Simulation summary

LiLaY2TiO7 [P2_1] / DFT-r2SCAN / formation energy from the elements: -3.5 eV per atom
V3B4 [Immm], (112)-oriented surface / DFT-r2SCAN / work function Φ: 4.7 eV
Ti2SiS5 [P-1] / r²SCAN+rVV10 / formation energy from the elements: -1.3 eV per atom
AuZn2Bi [Cm] / r²SCAN+rVV10 / average volume per atom: 20 A^3/atom
Nd2PdGeRu2O12 [P312] / r²SCAN+rVV10 / formation energy from the elements: -1.9 eV per atom
MnCoAl [P4mm] / DFT-r2SCAN / formation energy from the elements: -0.4 eV per atom
Cs2ZnOF2 [Cmcm] / derived from G0W0@HSE06 / Eg(G0W0) − Eg(HSE06): 1.58 eV
LaCuTe2 [P2_1/c], no spin / DFT-r2SCAN / average volume per atom: 28 A^3/atom
Zr5Al3C2 [C2/c], no spin / DFT-r2SCAN / calculated bandgap: 0.0 eV
Li2MnSn3O8 [R-3m], (01-15)-oriented surface / r²SCAN+U / specific surface energy: 1.1 J/m²
MgZr2CN2 [P-3m1], (01-13) surface / DFT-r2SCAN / work function Φ: 3.1 eV
La5Al12 [Pmmm] / DFT-r2SCAN / formation energy from the elements: -0.5 eV per atom
TlCuMoSe2S2 [C2] / DFT-HSE06 / calculated bandgap: 1.6 eV
BaCu3PSe5 [P-1] / DFT-r2SCAN / formation energy from the elements: -0.7 eV per atom
K5SiN3 [P21/m] / DFT-r2SCAN / largest site-resolved magnetic moment: 0.16 μ_B / magnetization: 0.00 T / magnitude of the spin polarization at the Fermi level: 0.00 % / energy of the lowest non-ferromagnetic order relative to the ferromagnetic state: -11 meV per magnetic atom
ZnWN2 [P6_3/mmc] / DFT-r2SCAN / formation energy from the elements: -0.4 eV per atom